| Crystal | Symmetry | Theory | Formation energy [eV atom⁻¹] |
|---|---|---|---|
| tetragonal LaYFe₂Rh₂GeSi₃ | P4mm | r²SCAN | -0.82 |
| tetragonal Cu₂MnSiO₄ | I4̄2m | r2SCAN+U | -1.81 |
| tetragonal Cs₅KAsI₃ | P4/nmm | r²SCAN | -1.20 |
| monoclinic platinum chromium telluride PtCrTe₂ | C2/m | r²SCAN | -0.28 |
| orthorhombic LaYCo₂Ru₂ intermetallic | Imm2 | PBEsol | -0.13 |
| Ba2PtSiO6 | R-3m | r²SCAN | -2.32 |
| monoclinic manganese scandium vanadium oxide MnScVO₅ | C2/c | r2SCAN+U | -2.79 |
| monoclinic CsTe₃I | P2₁ | r²SCAN | -0.69 |